First-principles data

SnPo (space group R3m), 119Sn Mössbauer spectrum by r2SCAN+rVV10 -> quadrupole splitting (Sn) 0.13 mm/s, field gradient Vzz (Sn) -1.54 ×10²¹ V/m², field gradient's asymmetry (Sn) 0.00